[DD-PBE0 on HSE06 geometries] beta-Si3N4 in P63/m, Y on Si's site, charge +1, spin 1, about Cs symmetry, nucleus: N with 3 Si at 1.74 to 1.78 Å, 2.78 Å from the atom with the most spin, mean of 2 alike: ¹⁴N Fermi contact hyperfine constant = 3.97 MHz, axial part b of the ¹⁴N hyperfine interaction (A∥ = a_iso + 2b) = 3.09 MHz, ¹⁴N quadrupole coupling constant e²qQ/h = -1.37 MHz, integrated spin magnetization in the atom's Voronoi volume = 0.105 electrons